Computed values

Q: What does DFT-r2SCAN give for ScCsRb$_2$F$_6$ (I4/m) (+1.2% biaxial strain in the (110) plane)?
A: The c lattice constant is 9.821 Å, the crystal density is 3.707 g/cm³, the average nearest-neighbor distance ⟨d$_{NN}$⟩ is 2.281 Å, the minimum first-shell distance around Rb is 2.869 Å, the d$_{max}$ from Rb to its first coordination shell is 2.896 Å and the ε$_{zz}$ (z normal to the (110) plane) is -1.159 %.

Task: estimate the DFT-PBE result for AlGaP$_2$ (P$\bar{4}$m2) (-0.75% uniaxial strain along [100]).
Answer: c lattice constant 5.520 Å, crystal density 3.166 g/cm³, average nearest-neighbor distance ⟨d$_{NN}$⟩ 2.379 Å, minimum first-shell distance around Ga 2.383 Å and d$_{max}$ from Ga to its first coordination shell 2.388 Å